First-principles data

Cd4Zn2SeS3Te2 in C2, no. 5, (001) in-plane biaxial strain of -1.5%
functional: r2SCAN
remark: without LO-TO splitting
ω_max(Γ): 291 cm⁻¹

Y3SbTe2 in Immm, no. 71
functional: MACE-MPA-0 (machine-learned potential)
remark: without LO-TO splitting
ω_max(Γ): 160 cm⁻¹